Computed values

P-type carriers in hexagonal BaCuBi (space group P63/mmc, hexagonal) was studied in r2SCAN with spin–orbit coupling (remark: The undoped crystal's own electrons and holes change the coefficient by 10 μV/K or more up to 10²⁰ per cm³ at 300 K, up to 10²⁰ at 600 K and up to 10²⁰ at 900 K, and the second set's often at heavier doping and lower temperature too. Those values, of which some even have their sign reversed, hang on the overlap, and on giving electrons and holes the same relaxation time. r2SCAN can close a real gap), where its thermoelectric power at 300 K and a carrier density of 1e+21 cm⁻³ equals 15 μV K⁻¹.
P-type carriers in orthorhombic BaIrIn4 (space group Pmma, orthorhombic) was studied in HSE06 with spin–orbit coupling, where its thermoelectric power at 300 K and a carrier density of 1e+18 cm⁻³ equals 4 μV K⁻¹, its thermoelectric power at 300 K and a carrier density of 1e+19 cm⁻³ equals 4 μV K⁻¹ and its thermoelectric power at 300 K and a carrier density of 1e+20 cm⁻³ equals 4 μV K⁻¹.
Within HSE06 with spin–orbit coupling, p-type carriers in tetragonal ZrCuSiP (space group P4/nmm, tetragonal) is found to have a thermoelectric power at 300 K and a carrier density of 1e+18 cm⁻³ of -4 μV K⁻¹, a thermoelectric power at 300 K and a carrier density of 1e+19 cm⁻³ of -4 μV K⁻¹ and a thermoelectric power at 300 K and a carrier density of 1e+20 cm⁻³ of -5 μV K⁻¹.
P-type carriers in α-BaCaAlF7 was studied in HSE06 with spin–orbit coupling (remark: The holes are so heavy that they may hop rather than move in bands, which the calculation assumes), where its thermoelectric power at 300 K and a carrier density of 1e+18 cm⁻³ equals 750 μV K⁻¹, its thermoelectric power at 300 K and a carrier density of 1e+19 cm⁻³ equals 552 μV K⁻¹, its thermoelectric power at 300 K and a carrier density of 1e+20 cm⁻³ equals 353 μV K⁻¹ and its thermoelectric power at 300 K and a carrier density of 1e+21 cm⁻³ equals 147 μV K⁻¹.